DFT results

Formula, Symmetry, System, Theory, Remark, Result
rhombohedral Al2Zn2Pt2Mn, No. 166, (01-15) facet, r2SCAN meta-GGA, "on (01−15), next to Pt", transition-state energy for splitting H2 in r2SCAN 0.07 eV; energy of H2's fragments side by side in r2SCAN -0.41 eV
rhombohedral Ir4Ge3Sb6Se3, No. 148, (02-21) facet, r2SCAN meta-GGA, "on (02−21), next to Ir, at a higher saddle than the lowest, with the bond at 1.06 Å", transition-state energy for splitting H2 in r2SCAN -0.68 eV
trigonal Al2Ni2Si, No. 164, (11-20) facet, r2SCAN meta-GGA, "on (11−20), next to Ni", transition-state energy for splitting H2 in r2SCAN 0.08 eV; energy of H2's fragments side by side in r2SCAN -0.55 eV